Computed values

When Sr substituting for Ca (14-fold site) in Ca2PdAu3In2 in P3m1 (1 in 8) is calculated with HSE06, the DOS within ~0.4 eV of E$_{F}$ is 0.375 states/eV per atom.
We ran r2SCAN on the (100) Y$_{2}$RhAl$_{4}$Ge$_{2}$ surface in I4/mmm, no. 139 (6.2 Å film) and found that its work function φ is 4.10 eV.
When Se substituting for Sb (13-fold site) in Ti2Fe3Sb2 in R3m (1 in 8) is calculated with PBEsol, the computed largest eigenvalue gap in the neighborhood of the Fermi level is 0.428 eV and the computed highest occupied to lowest unoccupied eigenvalue gap is 0.000 eV.
We ran PET-OMat-S (machine-learned potential) on Ru substituting for Cu in stannite Cu2ZnGeSe4 in I-42m (1 in 8) and found that its substitutional energy is 1.95 eV.
When a Cu atom occupying a Cd lattice site (site 1 of 6) in Cd$_{8}$S$_{5}$SeTe$_{2}$ in Pmm2, no. 25 (1 in 16) is calculated with PBEsol, the substitutional energy is 1.09 eV.
When the (100) BaFeRhAs$_{2}$ surface in I$\bar{4}$m2, no. 119 (7.9 Å film) is calculated with HSE12, the magnetic moment per atom is 0.54 μB/atom.
When the (010) surface of YAlN2 in Pna21 (7.0 Å film) is calculated with r²SCAN+D3(BJ)-ATM, the surface energy γ is 1.71 J/m^2.
We ran DD-r²SCANH on Rb$_{2}$CdCl$_{2}$Br$_{2}$ in I4/mmm, no. 139 and found that its computed largest eigenvalue gap in the neighborhood of the Fermi level is 5.935 eV and its computed highest occupied to lowest unoccupied eigenvalue gap is 5.935 eV.